formula & space group & system & method & remark & result \\
\hline
monoclinic HfO2 & P21/c & Ca on Hf's site next to Sn on Hf's site & HSE06 & the host may rearrange around Ca_Hf–Sn_Hf(0); the host may rearrange around Ca_Hf(0) & binding energy (positive if they attract) (Fermi level at the host's own trapped hole's level) 0.27 eV; binding energy (positive if they attract) (between neutral defects) 0.32 eV \\
quartz (SiO2) & No. 154 & complex formed by a native O interstitial and a Ge-for-Si substitution & HSE06 & - & binding energy (positive if they attract) (between neutral defects) 0.06 eV \\